Calculated properties

## non-crystalline In–Ga–Zn oxide with [In]:[Ga]:[Zn] = 5:1:3, O atom (bonded to 3 In and 1 Zn; 3.74 Å from the defect) at an O vacancy (charge +2; the missing O was bonded to 2 In and 2 Zn; nearest metals Zn at 2.3 Å, In at 2.6 Å, Zn at 2.8 Å, In at 2.8 Å and Ga at 3.1 Å)
r²SCAN results
remark: such values missed their lab check; a learned potential made the glass; includes a lasting rearrangement of the glass
NQCC C_Q for ¹⁷O: 1.53 MHz
quadrupolar asymmetry: 0.52

## CuAu-I GaAlAs$_2$, Au replacing Al, atomically ordered alloy
DD-RSH-CAM results
E$_{ZPL}$ (hole capture, initial charge -2): 1.03 eV
relaxation energy E$_{rel}$ (hole capture, initial charge -2): 0.13 eV
mean phonon energy ħω for hole capture at q = -2: 31 meV
lower bound on the electron–phonon coupling strength (Huang–Rhys S) for hole capture at defect charge -2: 4.0
classical barrier for nonradiative hole capture in charge state -2: 1.59 eV
photoluminescence peak energy for radiative recombination of a valence-band hole with the defect in charge state -2: 0.90 eV

## gas-phase ion-pair formation e⁻ + SnMe(OH) → Sn(OH)⁺ + CH3⁻ + e⁻
CCSD(T)//ωB97X-D3(BJ) results
remark: not checked against measurements
thermochemical onset at 0 K: 9.13 eV

## antipolar o-ZrO$_2$ (100) film (Pbca, freestanding, 6 cation layers thick), clean surfaces, biaxial strain ε = +1.5%, indices of the 10.1 × 5.3 × 5.1 Å bulk cell
r2SCAN+rVV10 results
remark: not checked against measurements
in-plane stress along the 5.16 Å cell edge in the bulk crystal at the same strain (tensile positive): 5.73 GPa
bulk stress σ$_{yy}$ at the same strain (y in-plane and perpendicular to the 5.16 Å cell edge, tension positive): 6.16 GPa
magnitude of the in-plane shear stress along the 5.16 Å cell edge in the bulk crystal at the same strain: 0.01 GPa
σ$_{surf}$ along the 5.16 Å cell vector (tension-positive convention): -2.77 N/m
τ$_⊥$ (surface stress normal to the 5.16 Å cell edge, tension positive): 0.00 N/m
magnitude of the shear component of the surface stress along the 5.16 Å axis: 0.00 N/m

## non-crystalline In–Ga–Zn oxide with [In]:[Ga]:[Zn] = 1:3:6, In atom (bonded to 5 O; to 6 O without the defect; 3.67 Å from the defect) at an O vacancy holding two H (charge 0; as two H on metals; the missing O was bonded to 1 In, 1 Ga and 2 Zn; nearest metals Ga at 1.8 Å, Zn at 1.8 Å, Zn at 2.5 Å, In at 2.9 Å and Zn at 3.5 Å)
r²SCAN results
remark: not checked against measurements; a learned potential made the glass; includes a lasting rearrangement of the glass; with the core hole its sign may differ
initial-state contribution to the In 1s binding energy shift from the average over In atoms in the defect-free film: 0.27 eV
In 1s BE shift (initial state only, same atom, defective minus pristine): 0.28 eV

## MoSi$_2$(110) surface step Mo(OH)(a) → MoO(a) + H(a) (tetragonal phase, Mo/Si-terminated)
optB88-vdW//rev-vdW-DF2 results
remark: this method puts whole depositions too far uphill
reaction energy for separately adsorbed reactants and products: 0.06 eV

## encounter complex of NbCl₅ and (CH₃)₂NNH₂ in the gas-phase protolysis yielding Nb(CH₃N(CH₃)NH)Cl₄ and HCl, total electron spin 0
PW6B95-D3(BJ)//ωB97X-D3(BJ) results
remark: not checked against measurements
relative enthalpy at 298 K (vs. separated reactants): -103.3 kJ mol⁻¹

## dissociation of adsorbed CH$_3$Br into CH$_3$* and Br* on Si-terminated NbSi$_2$(10$\bar{1}$2)
RPBE//rev-vdW-DF2 results
E$_{TS}$ − E$_{IS}$, with the adsorbed reactant as initial state: 0.80 eV
TS energy vs. gas-phase reactant: 0.87 eV

## ZnH⁻ + I dissociation channel of electron attachment to an isolated ZnHI molecule
CCSD(T)//ωB97X-D3(BJ) results
remark: not checked against measurements
thermochemical onset at 0 K: 2.60 eV

## amorphous SiO$_2$ with 4.1 OH/nm², reaction O-H* + Ru(EtCp)2 → O-Ru(EtCp)* + EtCpH (Ru(EtCp)2 = bis(ethylcyclopentadienyl)ruthenium) at a full inhibitor layer of CF3COOH (bound by CF3COOH + OH* → C2O2F3* + H2O; 3.4 per nm²), 1.45 nm² supercell, gas pressure 10 Pa
transition-state theory on HSE06-D3(BJ)//r2SCAN+rVV10 results
remark: not checked against measurements; a higher saddle may lie on the way; crowded by its periodic images; from a constrained structure, not a true saddle; one patch of a glass that a learned potential made; the separated products may be too high; the slab has a lower form; with estimated vibrations
base-10 logarithm of the per-site net rate in s⁻¹ at 150 °C, assuming no competing reactions: -44.4
base-10 logarithm of the per-site net rate in s⁻¹ at 250 °C, assuming no competing reactions: -36.5
base-10 logarithm of the per-site net rate in s⁻¹ at 350 °C, assuming no competing reactions: -31.2

## non-crystalline In–Ga–Zn oxide with [In]:[Ga]:[Zn] = 3:1:1, O atom (bonded to 2 In and 1 Ga; 3.35 Å from the defect) at an O vacancy (charge +2; the missing O was bonded to 3 In; nearest metals In at 2.6 Å, In at 2.6 Å, In at 2.7 Å, In at 3.1 Å and In at 3.5 Å)
LAK on r2SCAN geometries results
remark: such values missed their lab check; a learned potential made the glass
NQCC C_Q for ¹⁷O: 5.22 MHz

## uncovered (111) face of CoSi$_2$ with a terminal silicon–cobalt–silicon trilayer, S atom (in FS; bonded to F, and to Si and Co of the surface) of reacted SF4 (split into FS (on Co and Si) and 3 × F (on Si)), adsorbate coverage of 0.91 per nm²
RPBE ΔSCF on r2SCAN+rVV10 geometries results
remark: not checked against measurements; other products may be lower
S 2p3/2 binding energy shift relative to S bonded to 4 F in gas-phase SF$_4$, with the work function of the adsorbate-free surface added: -8.82 eV

## the gas-phase dissociation As2⁻ → As⁻ + As, parent molecule: diarsenic
ωB97M-V//ωB97X-D3(BJ) results
remark: not checked against measurements
ΔE$_{diss}$(0 K): 3.70 eV

## interstitial O in amorphous InGaZnO4 (cooled at 270 K/ps), charge 0, as a peroxide ion, with O bonded to Ga at 1.98 Å, Ga at 2.12 Å, and O bonded to In at 2.09 Å, In at 2.22 Å
r²SCAN results
remark: a learned potential made the glass
bond distance R_O–O: 1.482 Å
harmonic wavenumber of the highest localised defect vibration (host immobilised): 888 cm-1
average partial charge of that oxygen from Bader analysis: -0.71 e

## Al-substituted Ti site in an a-HfO$_2$ layer stack contacted by Ti$_3$AlC(001) electrodes, electrode surface layer at interface 1, site coordination 4 Al + 1 C + 1 O, 7.2×10¹³/cm²
HSE results
remark: one site in one model; run without spin; only its sign was checked against measurements
electron Schottky barrier shift (positive if the effective work function rises): -0.02 eV

## Ir_3/CH$_3$–Si(111) (one CH$_3$ on each top-layer Si atom), minimum-energy configuration found, non-reacted with the surface
r2SCAN+rVV10 results
remark: this method missed its lab check; rests on an intact structure that is metastable against reacting with the surface
excess energy per atom relative to the bulk metal: 4.37 eV
average binding energy per atom of the supported cluster, free-atom reference (positive = bound): 3.21 eV

## a free-standing (011) film of 8 cation layers cut from monoclinic (P21/c) HfO2, with 1 × (O replaced by 2 Cl) on each face per 37 Å² cell
PBEsol on r2SCAN+rVV10 geometries results
remark: not checked against measurements
surface energy γ (mean of both faces, relative to the crystal and free HCl and H2O at 0 K): 0.52 J/m^2
E − E$_{ref}$ (ref.: bulk monoclinic P21/c with isolated HCl and H$_2$O at 0 K): 151.9 meV per cation
energy of the exchange reaction between the bare film and HCl, evolving H$_2$O, per O replaced by 2 Cl (negative if exothermic): -2.587 eV
absolute vacuum-level difference between the two surfaces: 0.00 eV

## aqueous-phase oxidation of Si(GeH$_3$)$_2$(OH)-GeH$_3$ (a model cluster for SiGe) with H$_2$O$_2$ at the Si-Ge bond, 3 additional explicit water molecules, 1 M etchant, stepwise oxidation, alternative to the lowest pathway found
ωB97M-V/C-PCM//B3LYP-D4 results
remark: this method missed its lab check; ωB97M-V's barriers for Ge and SiGe are far above those from measured etch rates
activation free energy at 25 °C (largest rise from the reactants or any earlier minimum): 101.3 kJ mol⁻¹

## zinc-blende gallium monoarsenide [F$\bar{4}$3m, #216], Pt replacing Ga, q = -1, defect density 1×10²⁰ cm⁻³, without phonon-carrier scattering
HSE06 (partly with r2SCAN force constants) + T-matrix and Boltzmann transport results
remark: the same calculation in r2SCAN missed its lab check on dopants that give free carriers; the defect's scattering is probably a little low; rough, as its electronic state depends on the k-points; the force constants are rough
average defect scattering rate of 0.5 THz phonons from the force-constant difference alone: 0.076 ns⁻¹
average defect scattering rate of 1 THz phonons from the force-constant difference alone: 1.9 ns⁻¹
average defect scattering rate of 1.5 THz phonons from the force-constant difference alone: 41 ns⁻¹
average defect scattering rate of 2 THz phonons from the force-constant difference alone: 82 ns⁻¹
average defect scattering rate of 3 THz phonons from the force-constant difference alone: 55 ns⁻¹
average defect scattering rate of 4 THz phonons from the force-constant difference alone: 10 ns⁻¹

## Cl* on Si-terminated Mo$_3$Si(110) (* = surface-bound atom)
r2SCAN+rVV10//rev-vdW-DF2 results
remark: the same calculation in rev-vdW-DF2 missed its lab check
adsorption energy, with more negative values meaning stronger binding: -3.35 eV
formation energy ΔE$_f$ with respect to gaseous HCl and H$_2$: -1.08 eV

## β-trisilicon tetranitride, diffusion of interstitial H, path: the lowest for long-range travel along one line, charge +1
HSE results
remark: not checked against measurements
lowest principal value of the migration dipole tensor, P$_{saddle}$ − ⟨P$_{ground}$⟩ with the ground state averaged over its orientations (positive when it dilates the lattice): -9.4 eV
intermediate principal value of the saddle-point elastic dipole tensor relative to the orientation-averaged ground state (positive = expansive): -2.1 eV
maximum eigenvalue of the elastic dipole difference P$_{saddle}$ − ⟨P$_{gs}$⟩, with ⟨ ⟩ the average over orientations (positive = expansive): 6.5 eV

## the asymmetric 32° grain boundary (-3 -2 3)/(-1 -3 8) in θ-CuAl2
LAK + Landauer transport results
remark: the same calculation in r2SCAN missed its lab check on pure metals' clean boundaries
Sharvin-corrected specific resistance: 1.01 fΩ m²
electron reflection coefficient R (mean), ($\bar{3}$ $\bar{2}$ 3) side incidence: 47.7 %
electron reflection coefficient R (mean), ($\bar{1}$ $\bar{3}$ 8) side incidence: 52.3 %
Landauer–Büttiker conductance per unit area: 0.4957 ×10¹⁵ S/m²

## CaCu5-type YCu5 [P6/mmm], r2SCAN structure
LAK + Boltzmann transport with a constant mean free path results
remark: the same calculation in r2SCAN missed its lab check; so anisotropic that a polycrystal's value can lie far from the mean
initial slope dρ_H/dB of the ordinary Hall resistivity for B ∥ a at 295 K (negative if electron-like): -0.633 ×10⁻¹⁰ m³/C
ordinary part of the weak-field Hall coefficient at 295 K for H//c (R$_H$ < 0 if electron-like): -3.08 ×10⁻¹⁰ m³/C
295 K ordinary Hall coeff. (low field, avg. over directions, − for electrons, + for holes): -1.45 ×10⁻¹⁰ m³/C

## host-network oxygen near the interface of a-InGaZnO$_4$ covered by a-SiO$_2$ (model 2), 1.7 Å into the amorphous SiO2 from interface 1, total charge +1, reaction: O-H → H on another O, sought towards the channel's middle
HISS results
remark: one path at one site in one model; not checked against measurements
reverse reaction barrier: 1.30 eV

## (0001)-oriented wurtzite Al$_{0.67}$Sc$_{0.33}$N between short-circuited nitrogen-terminated NbN(111) electrodes, t$_{FE}$ = 8 cation layers, ordered alloy (minority-cation zigzag chains), B1-NbN strained to match the FE, single domain, abrupt electrode/FE interfaces
r2SCAN+rVV10 results
remark: the same calculation in HSE06 missed its lab check; the electrode is strained by up to 5.0%; an electrode reconstructed
conduction-band offset from the electrode Fermi level (P away from the interface): 1.63 eV
Φ$_n$ (P pointing toward the interface): 1.53 eV
p-type Schottky barrier with polarisation pointing away from the interface: 1.70 eV
p-type SBH (polarization into the interface): 1.81 eV

## a-In-Zn-O (cation ratio In:Zn = 5:1), O atom (bonded to 4 In; 2.79 Å from the defect) at interstitial H (charge +1; as a hydroxyl; nearest metals In at 2.5 Å, In at 2.6 Å, In at 2.7 Å, In at 2.9 Å and In at 3.0 Å)
r²SCAN results
remark: not checked against measurements; a learned potential made the glass; without the cell's charged background, about 0.2 eV higher per unit of positive charge; with the core hole its sign may differ
initial-state contribution to the O 1s binding energy shift from the average over O atoms in the defect-free film: 0.07 eV
O 1s BE shift (initial state only, same atom, defective minus pristine): 0.01 eV

## Mo(110) at a terrace loading of 3.6 O/nm², etch step *MoO2 + *O → MoO3(g) (the Mo is an adatom, and takes O from the terrace), in-plane supercell area: 1.12 nm2
transition-state theory on RPBE//r2SCAN+rVV10 results
remark: not checked against measurements; a lower path may exist; its electronic state is in doubt; the products lie above the transition state
log10 of the rate coefficient for barrier crossing in s⁻¹ at 25 °C: -9.2
log10 of the rate coefficient for barrier crossing in s⁻¹ at 250 °C: 0.5
log10 of the rate coefficient for barrier crossing in s⁻¹ at 600 °C: 5.6

## gaseous MoCl3(OtBu)⁻, quartet, anion of: (tert-butoxo)trichloromolybdenum
B2GP-PLYP-D3(BJ)//ωB97X-D3(BJ) results
remark: the doublet is spin-contaminated, so the true gap may differ much
electronic energy of the doublet relative to the quartet: 0.49 eV

## adsorbate-free anatase TiO$_2$(101), ordered monolayer of the thiol C10H5F17S (R-SH → RS* + H*, R = 1H,1H,2H,2H-perfluorodecyl, H* on a surface anion), grafting density 2.58 molecules/nm², 1 per simulation cell
optB88-vdW on rev-vdW-DF2 geometries results
remark: this kind of calculation missed its lab check; such changes were mostly too negative; protons moved, so the layer isn't quite the equation's product
Φ$_{coated}$ − Φ$_{uncoated}$ (step in E$_{vac}$ at zero band bending): -0.64 eV

## CH$_3$C(C)CH$_2$ on Rh(111)
rev-vdW-DF2 results
total net Bader charge summed over the adsorbate atoms: -0.33 e
ΔΦ (after minus before adsorption) at one adsorbate per 1.01 nm²: -0.56 eV
upper end of the adsorbate's harmonic vibrational spectrum: 3015 cm-1

## Si dangling bond with two Si and one O back bonds near the Si(001)/HfO$_2$ interface, 0.6 Å into the Si from interface 2, the lower (001) face of Si against HfO2, total charge 0, reaction: Si-H + H′2 → Si-H′ + HH′
r²SCAN results
remark: one path at one site in one model; the reactants have a lower arrangement; the products have a lower arrangement; only H's modes are counted; the same calculation in HSE06 missed its lab check
forward-barrier shift from zero-point motion with hydrogen: -0.046 eV
zero-point energy contribution to the forward reaction barrier for deuterium: -0.033 eV
ZPE(transition state) − ZPE(final state) for hydrogen: -0.111 eV
zero-point energy correction to the reverse barrier for deuterium: -0.078 eV
zero-point energy correction to the reaction energy, with hydrogen: 0.064 eV
ΔE$_{ZPE}$ (reaction, D): 0.046 eV

## bare Ru(0001) surface, reaction RuCpEt(CO)2 → Ru(C5H5)Et(CO)* + CO* (RuCpEt(CO)2 = dicarbonyl(cyclopentadienyl)(ethyl)ruthenium) at a full inhibitor layer of butanethiol (bound by BuSH → C4H9S* + ½ H2; 5.7 per nm²), 1.57 nm² supercell, gas pressure 10 Pa
transition-state theory on optB88-vdW//r2SCAN+rVV10 results
remark: not checked against measurements; a structure isn't fully relaxed; a surface atom is drawn up, over an unknown barrier; from a constrained structure, not a true saddle; the final products' energy is unknown; the inhibitors move aside, over an unknown barrier; with estimated vibrations
base-10 logarithm of the per-site net rate in s⁻¹ at 150 °C, assuming no competing reactions: -59.3
base-10 logarithm of the per-site net rate in s⁻¹ at 250 °C, assuming no competing reactions: -48.5
base-10 logarithm of the per-site net rate in s⁻¹ at 350 °C, assuming no competing reactions: -41.2